Computed values

Crystal, Space group, Case, experiment, Functional, Remark, Result
CaAlSiH, #156, -, -, DFT-PBE, -, density 2.29 g/cm³; energy above competing phases 5 meV/atom; cohesive energy 3.44 eV/atom
KNiF₅, #4, -, -, DFT-r2SCAN, -, net magnetic moment 0.00 μB per atom
MgCuAs, #129, -, -, r2SCAN+rVV10, -, density 5.55 g/cm³; energy above competing phases 14 meV/atom; cohesive energy 3.43 eV/atom
SnIF, #62, -, -, r2SCAN+rVV10, -, volume 26.6 Å³ per atom
Mg(ClO₂)₂·6H₂O, #137, -, -, diffusion Monte Carlo on cohesion (with LDA's fixed nodes), -, cohesive energy by diffusion Monte Carlo 3.31 eV per atom
Ti₂HgN, #194, -, -, DFT-r2SCAN, -, density 9.10 g/cm³; energy above competing phases -47 meV/atom; cohesive energy 4.80 eV/atom; states at Fermi level 0.46 per eV per atom
RbCdSb, #187, -, -, HSEsol, -, formation energy -0.43 eV per atom
LiAu, #227, -, -, DFT-PBE, -, density 10.25 g/cm³; energy above competing phases 60 meV/atom; cohesive energy 2.81 eV/atom; states at Fermi level 0.36 per eV per atom
KNbI₆, #148, -, -, DFT-HSE06, -, calculated band gap 1.34 eV
Ni₃Os₂Si₂O₁₂, #12, -, -, DFT-PBE, -, calculated band gap 0.00 eV
low-temperature orthorhombic NaCN, #59, -, NaCN (Fm-3m): density = 1.596 g/cm³, DFT-HSE06, -, calculated least direct gap 7.09 eV; density 1.67 g/cm³; energy above competing phases 186 meV/atom
Li₃AuO₂, #72, -, -, HSE06+D3, -, volume 9.9 Å³ per atom
SnGeTe₂, #160, -, -, rev-vdW-DF2, -, volume 30.0 Å³ per atom
LiNiFe₂O₄, #1, -, -, r2SCAN+U, -, calculated band gap 0.68 eV
Li₂MnReO₆, #146, -, -, DFT-r2SCAN, the magnetic order is undecided, net magnetic moment 0.10 μB per atom
double perovskite Ba₂LuTaO₆, -, compare: mixture, -, DFT (LDA), -, calculated band gap in LDA 3.30 eV